Computed values

HSE06 (our DFT code, on a learned potential's structure, mesh ang: 24) run on a Σ5(210) grain boundary in Ir with Cl for its roomy atom finished: E_seg per defect = -2.42 eV
LDA (VASP, on a learned potential's structure, mesh ang: 32) run on Rh Σ11(113) GB with P substituted at its most open site finished: E_seg per defect = -0.81 eV, grain boundary formation energy = -0.53 J m⁻²